Relaxed structures from a DFT study of interstitial H near the interface of Al2O3 on Al0.25Ga0.75N(0001)

They can include metastable forms and reference structures, such as a clean host or a free molecule. Learned potentials proposed many of the starting structures, and made any amorphous part.

A periodic cell (Al142Ga112H9N150O158, charge -1), relaxed in HSE06:
571
Lattice="11.037 11.47 0 -11.92 11.47 0 -0.3357 -0.4538 23.5157" pbc="T T T"
N -8.427 12.363 0.01
N 3.047 12.359 0.017
N 2.532 3.996 0.119
N -0.526 4.794 0.109
N -3.637 5.495 0.074
N 0.801 10.089 0.063
N -6.341 14.651 0.064
N 5.132 14.652 0.052
N 2.086 15.473 0.122
N -0.967 16.268 0.131
N -4.072 16.967 0.093
N 0.359 21.566 0.064
N 0.356 1.684 0.207
N 4.703 6.293 0.226
N -4.558 8.596 0.189
N 6.922 8.597 0.2
N -0.085 13.154 0.208
N -3.195 13.868 0.167
N 8.28 13.871 0.162
N 4.268 17.764 0.209
N 1.733 7.082 0.287
N -1.439 7.844 0.327
N -7.532 9.333 0.255
N 3.942 9.335 0.257
N -2.363 10.922 0.328
N 9.114 10.926 0.334
N -5.385 11.635 0.325
N 6.09 11.636 0.329
N 1.293 18.556 0.287
N -1.881 19.317 0.336
Al -6.745 12.934 0.729
Al 4.728 12.929 0.729
Ga -9.737 13.651 0.723
Ga 1.742 13.651 0.724
Ga -4.573 15.192 0.696
Ga 6.904 15.189 0.69
Ga -1.003 3.009 0.751
Ga 1.223 5.253 0.8
Ga -1.905 5.998 0.804
Ga -4.941 6.766 0.78
Ga -8.914 10.631 0.753
Ga 2.566 10.625 0.756
Ga -0.521 11.339 0.806
Ga -1.445 14.479 0.758
Ga -7.597 15.937 0.772
Ga 3.876 15.937 0.768
Ga 0.781 16.728 0.81
Ga -2.35 17.474 0.819
Ga -5.385 18.237 0.783
Al 3.044 19.048 0.848
Ga -0.967 22.812 0.808
Al 3.485 7.579 0.852
Ga 0.355 8.353 0.853
Ga -2.812 9.094 0.897
Ga 8.662 9.097 0.903
Al -5.815 9.839 0.862
Al 5.661 9.835 0.864
Al -3.637 12.189 0.885
Al 7.839 12.189 0.885
Ga -0.089 19.828 0.853
N -0.967 2.972 2.708
N 4.309 4.492 2.736
N -4.96 6.8 2.738
N 6.517 6.801 2.745
N 3.392 7.565 2.742
N -5.822 9.892 2.749
N -8.932 10.672 2.719
N 2.545 10.671 2.724
N -6.754 12.863 2.678
N 4.724 12.865 2.678
N -9.771 13.64 2.702
N 1.708 13.642 2.703
N -1.407 14.442 2.713
N -4.525 15.197 2.7
N 6.952 15.197 2.692
N 3.869 15.963 2.73
N 2.953 19.033 2.737
N 1.235 5.303 2.758
N -1.87 6.014 2.763
N 0.389 8.308 2.796
N -2.757 9.091 2.816
N 8.72 9.093 2.822
N 5.653 9.892 2.754
N -0.533 11.371 2.752
N 10.944 11.373 2.754
N -3.681 12.152 2.765
N 7.795 12.154 2.766
N 0.795 16.775 2.764
N -2.31 17.486 2.775
N -0.052 19.78 2.797
Ga 2.545 3.977 3.345
Ga -7.615 9.37 3.344
Ga 3.862 9.369 3.35
Al -5.422 11.654 3.338
Al 6.055 11.653 3.34
Al -8.481 12.403 3.336
Al 2.996 12.402 3.337
Ga -6.286 14.665 3.32
Ga 5.192 14.665 3.319
Ga 2.104 15.447 3.345
Ga 0.361 1.699 3.353
Ga -0.532 4.748 3.379
Ga -3.65 5.504 3.355
Ga 4.747 6.286 3.353
Al 1.678 7.045 3.375
Ga -1.413 7.806 3.381
Ga -4.529 8.58 3.404
Ga 6.947 8.58 3.407
Ga 0.806 10.116 3.398
Ga -2.318 10.889 3.392
Ga 9.159 10.891 3.394
Ga -0.08 13.168 3.354
Ga -3.189 13.947 3.356
Ga 8.289 13.947 3.353
Ga -0.974 16.219 3.384
Ga -4.093 16.975 3.36
Ga 4.307 17.756 3.351
Al 1.236 18.517 3.375
Ga -1.855 19.279 3.385
Ga 0.364 21.589 3.396
N -5.401 11.649 5.24
N 6.077 11.648 5.243
N 0.309 1.722 5.313
N -2.699 2.476 5.315
N 2.539 3.977 5.3
N -0.553 4.707 5.341
N -3.669 5.544 5.311
N -6.686 6.315 5.31
N 4.79 6.315 5.314
N 1.662 7.035 5.277
N -1.445 7.838 5.334
N -7.642 9.388 5.297
N 3.836 9.388 5.303
N -10.656 10.128 5.343
N 0.823 10.127 5.346
N -2.307 10.838 5.346
N 9.169 10.839 5.348
N -8.519 12.368 5.255
N 2.959 12.367 5.257
N -0.131 13.191 5.314
N -3.139 13.946 5.316
N -6.279 14.685 5.282
N 5.2 14.685 5.28
N 2.1 15.447 5.299
N -0.995 16.177 5.344
N -4.112 17.015 5.317
N 1.221 18.506 5.275
N -1.888 19.309 5.337
N -4.491 8.562 5.356
N 6.985 8.563 5.361
Ga 2.093 2.193 5.944
Al -0.977 2.958 5.945
Ga -4.066 3.734 5.915
Ga 4.316 4.508 5.89
Ga -1.876 6.026 5.92
Al -4.95 6.806 5.907
Al 6.526 6.806 5.912
Ga -8.052 7.583 5.912
Ga 3.427 7.582 5.918
Ga 0.346 8.327 5.938
Al -2.745 9.085 5.93
Al 8.73 9.085 5.933
Ga -5.849 9.868 5.91
Ga 5.629 9.868 5.917
Al -8.93 10.632 5.921
Al 2.549 10.632 5.926
Ga -3.636 12.15 5.922
Ga 7.841 12.15 5.926
Ga -6.747 12.9 5.897
Ga 4.731 12.899 5.899
Ga 1.652 13.663 5.944
Al -1.418 14.428 5.946
Ga -4.508 15.204 5.917
Ga 3.876 15.977 5.888
Ga 0.778 16.724 5.95
Ga -2.319 17.497 5.923
Ga -0.097 19.798 5.936
Ga -0.093 -0.081 5.962
Ga 1.22 5.254 5.952
Ga -0.532 11.389 5.962
N 4.267 4.498 7.832
N -4.945 6.808 7.796
N 6.528 6.807 7.801
N -2.725 9.099 7.827
N 8.749 9.097 7.83
N -8.914 10.606 7.821
N 2.567 10.608 7.829
N -6.762 12.916 7.849
N 3.827 15.968 7.83
N -0.062 -0.052 7.92
N 2.055 2.228 7.922
N -0.981 2.905 7.857
N -4.042 3.702 7.868
N 1.25 5.228 7.929
N -1.861 6.013 7.862
N -8.047 7.623 7.865
N 3.432 7.623 7.873
N 0.349 8.315 7.888
N -5.894 9.875 7.857
N 5.583 9.875 7.866
N -0.499 11.42 7.92
N -3.636 12.175 7.881
N 7.84 12.174 7.886
N 4.717 12.917 7.851
N 1.614 13.7 7.922
N -1.422 14.376 7.857
N -4.484 15.172 7.87
N 0.808 16.698 7.926
N -2.304 17.483 7.865
N -0.095 19.786 7.885
Ga -6.721 6.3 8.411
Ga 4.756 6.298 8.424
Ga -4.517 8.619 8.437
Ga 6.959 8.615 8.446
Ga -6.296 14.708 8.437
Ga 5.184 14.707 8.435
Al 0.327 1.688 8.542
Al -2.731 2.448 8.457
Al 2.571 3.97 8.48
Ga -0.572 4.718 8.504
Ga -3.637 5.524 8.466
Ga 1.681 7.054 8.514
Ga -1.42 7.794 8.506
Al -7.623 9.378 8.464
Al 3.856 9.378 8.476
Ga -10.672 10.094 8.534
Ga 0.808 10.095 8.537
Ga -2.284 10.887 8.5
Ga 9.191 10.882 8.504
Ga -5.42 11.662 8.495
Ga 6.056 11.662 8.504
Ga -8.527 12.391 8.504
Ga 2.952 12.395 8.508
Al -0.114 13.162 8.543
Al -3.172 13.919 8.455
Al 2.129 15.443 8.477
Ga -1.016 16.19 8.506
Ga -4.081 16.996 8.469
Ga 1.236 18.525 8.506
Ga -1.864 19.264 8.509
N -2.704 2.47 10.339
N -6.707 6.281 10.33
N 4.765 6.275 10.344
N -3.144 13.939 10.335
N 2.651 3.977 10.391
N -3.666 5.538 10.415
N -4.538 8.7 10.371
N 6.935 8.691 10.38
N -7.625 9.413 10.36
N 3.853 9.414 10.376
N -2.263 10.884 10.447
N -6.32 14.742 10.372
N 5.161 14.743 10.37
N 2.21 15.455 10.387
N -4.111 17.011 10.416
N 0.299 1.677 10.492
N -0.604 4.698 10.473
N 1.698 7.028 10.489
N -1.415 7.76 10.454
N -10.63 10.043 10.496
N 0.85 10.044 10.502
N 9.209 10.874 10.451
N -5.46 11.673 10.454
N 6.014 11.676 10.465
N -8.555 12.359 10.47
N 2.922 12.369 10.475
N -0.141 13.154 10.493
N -1.046 16.17 10.475
N 1.253 18.501 10.478
N -1.858 19.231 10.454
Ga -4.075 3.716 10.911
Ga 1.234 5.198 10.892
Ga -4.515 15.188 10.906
Ga 0.79 16.673 10.89
Al -1.023 2.931 11.039
Al 4.381 4.559 10.998
Ga -4.973 6.868 10.959
Ga 6.499 6.863 10.979
Ga -7.982 7.598 10.969
Ga 3.501 7.597 10.998
Ga -2.729 9.108 11.003
Ga 8.74 9.097 11.02
Al -5.886 9.908 10.985
Al 5.597 9.903 10.997
Ga -6.797 12.98 11.012
Ga 4.677 12.989 11.024
Al -1.468 14.404 11.047
Al 3.941 16.035 10.98
Ga 2.081 2.225 11.059
Al -8.928 10.599 11.102
Al 2.552 10.609 11.107
Ga -3.641 12.16 11.051
Ga 7.837 12.156 11.054
Ga 1.637 13.707 11.067
Ga -0.103 19.726 11.147
Ga -1.939 6.01 11.173
Ga 0.342 8.255 11.15
Ga -11.985 11.277 11.185
Ga -0.5 11.289 11.185
Ga -2.384 17.484 11.18
H -3.618 12.177 12.59
H 7.874 12.186 12.592
O 1.146 4.98 12.717
O 6.58 7.323 12.746
O -4.863 7.353 12.722
O -6.15 9.905 12.724
O 5.359 9.906 12.736
O -4.587 14.836 12.728
O 6.891 14.841 12.743
O 4.298 16.239 12.743
O 0.715 16.469 12.718
O -7.59 7.479 12.769
O 3.896 7.476 12.796
O -2.395 8.96 12.824
O -7.181 13.469 12.826
O 4.283 13.513 12.838
O -7.187 16.22 12.769
O -2.879 20.394 12.836
O -1.076 2.976 12.864
O -8.896 10.778 12.896
O 2.595 10.818 12.898
O -1.53 14.449 12.867
O 1.876 2.414 12.981
O -2.466 6.112 13.007
O -0.232 10.733 12.99
O 1.42 13.917 12.982
O -2.912 17.575 13.005
O -0.203 19.342 13.042
O -0.696 22.17 12.984
O 0.245 7.872 13.053
Al -3.305 7.648 13.562
Al -6.229 14.829 13.616
Al 5.247 14.863 13.622
Al -3.797 19.084 13.603
Al -2.725 2.856 13.743
Al 0.513 3.55 13.665
Al -6.145 8.292 13.691
Al 0.045 15.052 13.674
Al 4.022 6.046 13.827
Al 0.844 6.362 13.787
Al 5.342 8.289 13.762
Al -7.326 10.725 13.832
Al 4.179 10.748 13.801
Al -3.192 14.311 13.764
Al 3.555 17.51 13.797
Al 0.395 17.846 13.787
Al -0.887 9.201 13.95
Al -8.593 13.589 13.964
Al 2.868 13.66 13.978
Al -1.376 20.63 13.957
Al -10.359 11.131 14.186
Al 1.144 11.172 14.196
O -0.362 5.353 14.599
O 2.416 6.151 14.642
O -3.22 12.723 14.612
O 8.239 12.754 14.603
O -0.8 16.81 14.588
O 1.973 17.648 14.647
Al -2.138 5.704 14.801
O 6.963 8.537 14.784
O -4.502 8.56 14.754
O 4.19 9.333 14.827
O -6.38 11.858 14.809
O 5.088 11.892 14.802
O -7.758 14.923 14.841
O 3.708 15.022 14.843
Al -2.583 17.166 14.79
O -6.363 6.776 14.909
O -7.229 9.296 14.863
O 0.428 0.793 15.048
O -2.455 3.956 15.047
O 5.089 6.77 14.997
O -1.882 7.599 14.993
O -8.82 12.124 14.983
O 2.637 12.2 14.992
O -5.17 14.349 15.027
O -2.274 19.07 14.978
O 0.746 9.661 15.127
O -1.989 10.191 15.121
O 9.462 10.196 15.105
O -0.005 12.271 15.074
O 6.248 14.395 15.077
O -2.863 15.409 15.06
O 0.307 21.11 15.132
Al 9.711 11.915 15.246
Al -1.75 11.915 15.271
O 0.842 3.341 15.396
Al -4.871 12.533 15.422
Al 6.596 12.564 15.426
O 0.403 14.822 15.403
O -3.948 5.853 15.535
O -4.368 17.328 15.453
Al -3.456 9.534 15.842
Al 7.98 9.558 15.834
Al -4.96 7.237 16.007
Al -3.973 4.141 16.182
Al 6.523 7.184 16.203
Al -4.416 15.612 16.15
Al -0.102 4.738 16.329
Al 4.054 12.262 16.34
Al -0.568 16.213 16.332
Al 2.38 6.355 16.411
O -4.198 11 16.406
O 7.264 11.043 16.39
Al -7.411 12.21 16.356
Al 1.914 17.824 16.418
Al 3.972 9.126 16.519
Al 0.539 1.915 16.551
Al -7.442 9.021 16.552
Al 0.108 13.405 16.562
Al -7.603 15.278 16.574
Al 3.912 15.349 16.588
O -8.959 8.102 16.735
O 2.504 8.113 16.711
O -1.188 1.298 16.757
O -1.719 5.685 16.819
Al 0.981 9.106 16.776
O -1.613 12.765 16.787
O -2.169 17.18 16.824
Al 0.559 20.591 16.785
O 0.762 6.138 16.86
Al -1.832 7.463 16.92
O 0.301 17.611 16.857
Al -2.246 18.964 16.885
O -3.489 8.167 16.984
O -5.771 12.787 17.016
O 5.701 12.827 17.021
O -3.856 19.709 16.99
O 3.366 13.764 17.137
O -6.165 7.939 17.222
O 5.326 8.263 17.158
O -8.129 13.697 17.164
O -5.999 15.717 17.155
O 5.492 15.895 17.234
O 3.283 5.104 17.275
O -0.678 8.775 17.309
O -7.523 10.647 17.296
O 3.881 10.732 17.288
O 2.831 16.599 17.294
O -1.086 20.248 17.323
O -0.201 3.412 17.554
O -0.645 14.888 17.558
O -2.985 3.704 17.668
O -3.431 15.198 17.657
H -5.438 17.895 17.784
Al -4.756 11.755 17.923
Al 6.707 11.773 17.919
Al -1.869 2.381 17.953
O -10.469 12.766 17.985
O 1.072 12.802 18.005
Al -2.319 13.874 17.952
O -9.898 9.81 18.376
O 1.565 9.798 18.368
Al -2.388 5.236 18.565
O -3.437 12.579 18.645
O 8.04 12.573 18.645
Al -2.864 16.744 18.56
Al 5.208 7.533 18.765
Al 2.809 13.703 18.812
O -1.749 7.093 18.864
Al -6.412 7.583 18.946
Al -8.561 13.737 18.882
Al -6.004 16.107 18.925
O -2.192 18.607 18.884
Al -1.186 9.223 18.984
Al -1.672 20.656 18.99
O -5.577 10.704 19.083
O 5.881 10.742 19.085
Al -10.419 11.389 19.097
Al 1.087 11.383 19.106
Al 5.447 16.015 19.055
O 2.13 3.581 19.224
O 3.776 8.695 19.245
O -2.79 10.018 19.222
Al 4.069 10.539 19.197
Al -7.401 10.565 19.207
O -0.632 10.937 19.183
O 1.658 15.069 19.224
Al 2.48 16.696 19.247
O -1.089 22.372 19.206
Al 0.294 3.338 19.328
Al 2.937 5.228 19.255
O 4.627 5.936 19.31
O -7.737 8.726 19.269
O 8.663 10.03 19.258
Al -0.177 14.849 19.341
O 4.207 17.391 19.31
O 1.678 6.551 19.356
O 1.236 18.037 19.361
O -0.93 2.054 19.479
O -0.828 4.826 19.514
Al 1.986 8.349 19.518
O -8.511 12.005 19.471
O 2.945 11.994 19.486
O -1.378 13.547 19.483
O -7.084 14.719 19.526
O 4.341 14.666 19.536
O -1.288 16.325 19.499
Al 1.497 19.84 19.533
O -3.95 5.113 19.581
Al -2.077 11.874 19.563
Al 9.391 11.851 19.569
O -4.38 16.541 19.623
Al -0.177 6.57 19.695
Al -4.37 9.607 19.726
Al -0.633 18.048 19.707
O -4.989 8.018 19.811
O 6.465 8.055 19.845
Al 7.071 9.642 19.751
O 0.124 8.425 19.955
O -0.325 19.904 19.973
O -10.332 11.131 21.018
O 1.137 11.116 21.025
O 0.55 3.508 21.217
O 3.034 5.046 21.189
O -7.495 10.528 21.188
O 3.974 10.522 21.189
O -5.208 13.467 21.246
O 6.266 13.48 21.235
O 0.097 15.006 21.224
O 2.598 16.514 21.179
O 2.051 8.574 21.343
O -2.633 11.998 21.293
O 8.841 12.004 21.3
O -9.432 8.59 21.352
O -8.495 13.685 21.4
O 2.958 13.675 21.436
Al 4.773 14.327 21.416
Al -6.672 14.366 21.399
O 5.344 16.15 21.43
O -2.55 3.764 21.482
Al -3.895 5.04 21.517
O -0.667 6.284 21.459
O -4.246 9.674 21.498
O 7.209 9.698 21.525
Al 2.74 11.839 21.538
Al -8.73 11.851 21.536
O -2.985 15.23 21.509
O -6.136 16.16 21.499
Al -4.344 16.508 21.521
O -1.114 17.757 21.472
O -3.467 6.839 21.61
O -6.659 7.558 21.605
O -1.46 9.191 21.623
Al 0.482 9.504 21.621
O -3.916 18.312 21.62
O -1.91 20.663 21.635
Al 0.025 20.992 21.621
Al 2.243 3.555 21.747
Al -0.885 4.457 21.692
O 4.822 7.555 21.653
Al -1.337 15.937 21.727
Al -4.858 7.992 21.757
Al 6.607 7.997 21.751
Al -3.591 13.509 21.786
Al 7.883 13.509 21.78
Al 1.792 15.028 21.75
Al 4.461 5.821 21.863
Al -7.811 8.924 21.902
Al 3.674 8.912 21.894
Al 4.022 17.283 21.855
Al -1.854 7.455 22.014
Al -2.732 10.392 22.022
Al 8.736 10.396 22.026
Al -2.308 18.927 22.023
H 0.014 1.209 22.703
H -0.429 12.679 22.704
H 1.373 6.654 22.784
H -5.692 11.166 22.817
H 5.787 11.155 22.82
H 0.924 18.124 22.784
